We ran the Bethe-Salpeter equation for an X-ray absorption spectrum (on r²SCAN's bands) on rhombohedral SF₇B (R3) and found that its S K-edge XANES first-peak cross section (BSE) is 1.50 Mb.
When rhombohedral SOF₇B (R3) is calculated with the Bethe-Salpeter equation for an X-ray absorption spectrum (on r²SCAN's bands), the S K-edge XANES first-peak cross section (BSE) is 1.31 Mb.